Simulation summary

formula & case & functional & remark & piezoelectric tensor component e33 at fixed internal coordinates [C m⁻²] & internal-relaxation part of the piezoelectric stress coefficient e33 [C m⁻²] & clamped-ion elastic stiffness C33 [GPa] \\
\hline
polar orthorhombic HfO2 (space group 29) with cation-site Ho at 18.8% and compensating O vacancies on 4.69% of the O sublattice & σ = 0, Hf26Ho6O61 SQS (one configuration), monodomain, direction 1 = longest axis, direction 3 = +P defined from the fluorite structure & r2SCAN+rVV10 & the polar phase is strongly distorted & 0.36 & -0.53 & 441 \\
wurtzite Al0.67Sc0.33N with As on 8.33% of the anion sites & stress-free, one quasi-random Al32Sc16N44As4 cell, single domain & r2SCAN+rVV10 & - & -0.54 & 2.23 & 362 \\
polar orthorhombic (Pca21) Hf0.5Zr0.5O2 with Zn on 6.25% of the cation sites and W on 6.25% of the cation sites & stress-free, one quasi-random Hf14Zr14Zn2W2O64 cell, single domain, axis 1 the long one and 3 along the polarization as counted from fluorite & r2SCAN+rVV10 & - & 0.63 & -2.21 & 438 \\
HfO2:(Sr,Nb) in the polar Pca2₁ phase, on 3.12% and 6.25% of cation sites respectively & σ = 0, Hf29Nb2SrO64 SQS (one configuration), monodomain, direction 1 = longest axis, direction 3 = +P defined from the fluorite structure & r2SCAN+rVV10 & - & 0.62 & -2.04 & 446 \\
Sr-substituted polar orthorhombic ZrO2 with Sr on 3.12% of cation sites, having compensating vacancies on 1.56% and uncompensated vacancies on 3.12% of its O sites & σ = 0, Zr31SrO61 SQS (one configuration), monodomain, direction 1 = longest axis, direction 3 = +P defined from the fluorite structure & r2SCAN+rVV10 & - & 0.59 & -2.48 & 401 \\